{"formula": "K4NpO8Pu3", "sg": "R-3m, #166", "xc": "DFT (r2SCAN)", "electron mass m* in the basal (ab) plane [m_e]": 9.9}
{"formula": "FeScO2Cl2", "sg": "Pmm2", "xc": "r²SCAN+U+rVV10", "electron effective mass me* along the a direction [m_e]": 22}
{"formula": "Cu2Fr2Te4Ti", "sg": "C222, #21", "xc": "r²SCAN+rVV10", "electron effective mass me* along the a direction [m_e]": 0.57, "effective electron mass in the c direction [m_e]": 0.84, "effective electron mass in the b direction [m_e]": 1.6}
{"formula": "Ba3Nb6O26Si4", "sg": "P-62m, #189", "xc": "DFT (r2SCAN)", "electron mass m* in the basal (ab) plane [m_e]": 24, "effective electron mass in the c direction [m_e]": 0.42}
{"formula": "AgKO8Re2", "sg": "C2/m, #12", "xc": "DFT (r2SCAN)", "effective electron mass in the b direction [m_e]": 2.5, "conduction-band effective mass at 16° from the a axis [m_e]": 3.6, "electron effective mass at 16° from the normal to the ab plane [m_e]": 5.7}
{"formula": "Na2HfGeSe4", "sg": "P2/m", "xc": "DFT (r2SCAN)", "effective electron mass in the b direction [m_e]": 0.24, "electron effective mass along [101] [m_e]": 1.1}
{"formula": "C16H20FeN14S2", "sg": "P-1, #2", "xc": "r²SCAN+rVV10", "electron effective mass at 20° from the normal to the ab plane [m_e]": 13, "electron effective mass at 12° from the normal to the ac plane [m_e]": 24}
{"formula": "Ag3LaSe3", "sg": "R-3, #148", "xc": "r²SCAN+rVV10", "electron mass m* in the basal (ab) plane [m_e]": 0.22, "effective electron mass in the c direction [m_e]": 0.20}
{"formula": "RhGeS3", "sg": "C2/m", "xc": "r²SCAN+rVV10", "me* (3° from a*) [m_e]": 0.21, "effective electron mass at 3° to the c direction [m_e]": 2.0, "effective electron mass in the b direction [m_e]": 2.3}
{"formula": "C18H12Cl4", "sg": "P2_1/c, #14", "xc": "r²SCAN+rVV10", "effective electron mass in the b direction [m_e]": 3.5, "out-of-plane (⊥ ab) electron effective mass m* [m_e]": 4.2, "electron effective mass me* along the a direction [m_e]": 5.7}
{"formula": "Cl6LiRuTl2", "sg": "P-3m1, #164", "xc": "r²SCAN+rVV10", "electron mass m* in the basal (ab) plane [m_e]": 3.1, "effective electron mass in the c direction [m_e]": 25}
{"formula": "Cl6Cs3I2U", "sg": "C2/m, #12", "xc": "r²SCAN+U", "electron effective mass me* along the a direction [m_e]": 35}
{"formula": "Tl3Hg2ZnF9", "sg": "P-3m1", "xc": "DFT (r2SCAN)", "electron mass m* in the basal (ab) plane [m_e]": 0.96, "effective electron mass in the c direction [m_e]": 3.9}
{"formula": "C13H12Cl3N3Zn", "sg": "P-1, #2", "xc": "r²SCAN+rVV10", "conduction-band effective mass at 2° from the a axis [m_e]": 5.4}
{"formula": "CsI4KMn", "sg": "P2_1/m, #11", "xc": "r²SCAN+U+rVV10", "conduction-band effective mass at 7° from [10−1] [m_e]": 13, "effective electron mass in the b direction [m_e]": 24, "me* (22° from a*) [m_e]": 27}
{"formula": "beta-ferrous sulphate", "xc": "r²SCAN+U", "electron effective mass me* along the a direction [m_e]": 17, "effective electron mass in the c direction [m_e]": 43}